DFT results

## BaGeLaORu (P4/nmm)
DFT (r2SCAN) results
remark: the magnetic order is undecided
net magnetic moment μ: 0.09 μB per atom

## Ag$_2$O$_4$Sr (P4$_2$/mmc)
hybrid DFT (HSE06) results
calculated smallest direct gap: 2.50 eV
bandgap calculated with spin–orbit coupling (SOC): 2.39 eV

## Re$_3$WZr$_2$ (R$\bar{3}$m), (10$\bar{1}$4)-oriented surface
DFT (r2SCAN) results
surface formation energy: 3.00 J/m2

## K2RuH6 (Fm-3m)
r²SCAN+rVV10 results
crystal density: 2.24 g/cm^3
ΔE vs. competing phases: 260 meV per atom
E$_{coh}$ per atom: 2.53 eV atom⁻¹